Computed values

compound & system & functional & remark & result \\
\hline
reaction ScCl3* + Si* → ScCl2* + SiCl* on Sc/Si-terminated ScSi(010) (axes c < a < b) & - & r2SCAN+rVV10//rev-vdW-DF2 & the same calculation in rev-vdW-DF2 missed its lab check; close to its periodic image, so may depend on the cell's size & activation energy E$_{a}$ (reference: reactants adsorbed separately) 2.84 eV \\
reaction Ti(N(CH3)2)2Cl2* → Ti(CH3NCH2)(N(CH3)2)Cl2* + H* on Si/Ti-terminated Ti5Si3(0001) & - & harmonic transition-state theory on r2SCAN+rVV10//rev-vdW-DF2 & the same calculation in rev-vdW-DF2 missed its lab check on barriers; run without spin, with rev-vdW-DF2's change with spin added; the program warned about an electronic state; the barrier may be far too high, as the path may not begin at the reactant's lowest pose; it probably has a faster way to split & decadic logarithm of the forward rate coefficient in s⁻¹ at 200 °C 8.1; decadic logarithm of the forward rate coefficient in s⁻¹ at 300 °C 8.9; decadic logarithm of the forward rate coefficient in s⁻¹ at 400 °C 9.6; log₁₀(k_−1/s⁻¹), reverse step, per site with θ = 1 for each reacting adsorbate, T = 300 °C -2.7; log₁₀ of the surface reaction probability per collision from the gas phase at 300 °C 0.0 \\
all-amorphous HfO$_{2}$-on-InGa$_{3}$Zn$_{2}$O$_{8}$ stack & O atom (bonded to 1 Zn at 2.08 Å, 1 Hf at 2.15 Å and 1 In at 2.20 Å; 4.5 Å from the defect's centre; 1.9 Å into the amorphous InGa3Zn2O8 from the interface) at an O vacancy (charge +2; 2.0 Å into the amorphous HfO2 from the interface) in a stack & HSE06 ΔSCF & atoms' shifts narrowly missed their lab check; one small model of the interface & O 1s CLS vs. the same atom with the defect absent 0.62 eV \\
H interstitial near the interface of SiO$_{2}$ on both c-plane faces of 4H-SiC (model no. 3) & interface 1, 4H-SiC(0001) (Si face) against a-SiO$_{2}$, site 3.1 Å into the SiO$_{2}$, nearest neighbours 1 O for charge +1 and 1 Si for charge -1 & HSE06 & one site in one model; its rebonding leaves an atom further out short of a bond; the defect moves or rebonds away from this site; this method missed its lab check & A$_{iso}$(29Si) of the atom with the highest spin population, q = 0 -582.0 MHz \\
gaseous As(iPr)3 & name: triisopropylarsine & ωB97X-D3(BJ) & - & Hirshfeld partial charge on arsenic 0.15 e; Hirshfeld charge on each isopropyl ligand -0.05 e \\
H-covered Si(111) (one H on each first-layer Si) after incorporating 1.7 HF units per nm² of surface & recoil ejection of H from the surface, 1.15 nm² slab at 0 K, outermost H launched along the outward normal, 1 bond to substrate Si & RPBE on r2SCAN geometries & the same calculation in r2SCAN missed its lab check on differences between elements' cohesive energies & unrelaxed removal energy of neutral H (all atoms fixed) 3.71 eV \\
reaction Al(CH3CH(CH2)CH3)3* → Al(CH3CH(CH2)CH3)2* + CH3CH(CH2)CH3* on Al/Cu-terminated η2-CuAl(001) (axes b < c < a) & - & r2SCAN+rVV10//rev-vdW-DF2 & the same calculation in rev-vdW-DF2 missed its lab check; a pose with a barely broken bond is lower & activation barrier relative to the adsorbed reactant 0.24 eV \\
amorphous mixed oxide of indium, gallium and zinc in the atomic proportions 1:2:1 & O atom (bonded to 2 In and 1 Ga; 3.72 Å from the defect) at an O vacancy holding two H (charge +2; as one H on metal and a hydroxyl; the missing O was bonded to 2 In, 1 Ga and 1 Zn; nearest metals Zn at 2.0 Å, In at 2.2 Å, In at 2.3 Å, Ga at 2.5 Å and In at 3.4 Å) & LAK on r2SCAN geometries & such values missed their lab check; a learned potential made the glass & NQCC C_Q for ¹⁷O 5.04 MHz \\